DFT-r2SCAN gives Y(HCO₂)₃ (R3m) a powder d of 1.49 pm/V, a largest d with pump and harmonic polarised alike of 2.12 pm/V and a Miller ratio of 0.198 pm/V.
r2SCAN+U gives MgTi₂O₄ (Imma) a mean on site force constant (Mg) of 175 N/m, a mean on site force constant (Ti) of 275 N/m and a mean on site force constant (O) of 193 N/m.
r2SCAN + SOC predicts that conduction electrons in SrZnO₂ (Pnma) has a Seebeck coefficient at 900 K (doping 1e+18 per cm³) of -502 μV/K, a Seebeck coefficient at 900 K (doping 1e+19 per cm³) of -306 μV/K and a Seebeck coefficient at 900 K (doping 1e+20 per cm³) of -132 μV/K.
DFT-r2SCAN predicts that double perovskite LiLa₂ReO₆ has a rms displacement at 298 K (Li, a) of 0.131 Å, a rms displacement at 298 K (Li, b) of 0.128 Å, a rms displacement at 298 K (Li, c) of 0.114 Å, a rms displacement at 298 K (La, a) of 0.085 Å, a rms displacement at 298 K (La, b) of 0.084 Å and a rms displacement at 298 K (La, c) of 0.079 Å.